{"formula": "Hg2MgZn3S6", "sg": "Pm", "xc": "r2SCAN meta-GGA", "mean Hg-site bond distance (CN = 4) [Å]": 2.532}